| crystal | system | method | remark | E_t − E_v (-1/-2), a-InGaZnO4 [eV] |
|---|---|---|---|---|
| C_O substitutional defect near the amorphous SiO2–amorphous InGaZnO4 interface, model 2 | 3.4 Å into the amorphous InGaZnO4 from interface 2 | DFT-r2SCAN | one site in one model; one charge is only metastable; the glass itself may hold the carrier; the same calculation in HSE06 missed its lab check | 1.72 |